* wurtzite AlN (space group P63mc), Hf on Al's site next to Hf on Al's site, charge +1, spin 1/2, about Cs symmetry, nucleus: Al with 4 N at 1.87 to 1.91 Å, 3.08 Å from the atom with the most spin: hybrid DFT (HSE06) (remark: the isotropic part lacks core polarization) ²⁷Al Fermi contact coupling A_iso -7.34 MHz, ²⁷Al anisotropic hyperfine constant b (A∥ = a + 2b) 3.90 MHz